InGaAsBi [I2₁2₁2₁]; DFT-PBEsol; theoretical energy band gap 0.00 eV
magnesium telluride [P4₂/mnm], external pressure of 1 GPa; GW (G0W0@r2SCAN); theoretical energy band gap 4.15 eV [experimental value: MgTe (phase not stated) at ambient pressure: band gap = 3.6 eV]